[GFN1-xTB (tight binding)] rhombohedral IrCo3Si4 (iridium cobalt silicide) (space group R3), +2% [0001] uniaxial strain: lowest q = 0 optical phonon frequency ν_opt (minus sign if imaginary) = 114.9 cm-1